Compound, Symmetry, Functional, Result
B2 Ba2 Mg1 O6, "R-3m, no. 166", GW (G₀W₀@r2SCAN), computed direct band gap 7.67 eV; quasiparticle weight at the valence band maximum 0.79; quasi-particle pole strength at the conduction band bottom 0.86; computed electronic band gap Eg with SOC included 7.67 eV; computed smallest direct gap including spin–orbit coupling (SOC) 7.67 eV
Ca1 Mg1 P1 Sb1 Sr1, "Cmc2_1, no. 36", HSE06, computed direct band gap 1.64 eV; computed electronic band gap Eg with SOC included 1.40 eV; computed smallest direct gap including spin–orbit coupling (SOC) 1.52 eV